| Crystal | Symmetry | expt. | Method | Theoretical E_g [eV] |
|---|---|---|---|---|
| α-VO(SO4) | P4/n, no. 85 | - | r²SCAN+U | 2.19 |
| TiO2 | I4/mmm, no. 139 | TiO2 (phase not stated): band gap = 3.1 eV (approximate) | DFT-r2SCAN | 2.08 |
| Pd3Zn4 | P-1 | - | DFT-r2SCAN | 0.00 |
| skutterudite NiSb3 | - | - | DFT-HSE06 | 0.00 |
| RbCaSb | P4/nmm | - | r²SCANh | 2.46 |
| K3Ni2O4 | Cmcm | - | r²SCAN+rVV10 | 0.00 |
| cubic SrF2 | - | - | DFT-HSE06 | 8.96 |
| BaFeO2F | P4/mmm, no. 123 | - | DFT-r2SCAN | 1.05 |